{"formula": "Cr2Tl3Cl9", "sg": "P63/mmc, no. 194", "xc": "r²SCAN+U+rVV10", "electron density-of-states effective mass [m_0]": 6.3, "effective density of states for electrons at T = 300 K [cm⁻³]": 3.9e+20, "splitting between the lowest CB and the next like-spin CB [eV]": 0.00, "mh [m_0]": 6.7, "hole DOS mass mdh [m_0]": 7.8, "effective density of states in the valence band at 300 K [cm⁻³]": 5.5e+20}
{"formula": "Ag2RbCs3Sb2", "sg": "Pm, no. 6", "xc": "r²SCAN+rVV10", "electron density-of-states effective mass [m_0]": 0.55, "effective density of states for electrons at T = 300 K [cm⁻³]": 1e+19, "CB1–CB2 separation [eV]": 0.31, "mh [m_0]": 2.7, "hole DOS mass mdh [m_0]": 2.9, "effective density of states in the valence band at 300 K [cm⁻³]": 1.2e+20}